First-principles data

Calculations on the cubic SrCl2 (111) surface (film 12.0 angstroms in thickness) with PBE+D4 yield a surface energy per unit area of 0.3 J/m2.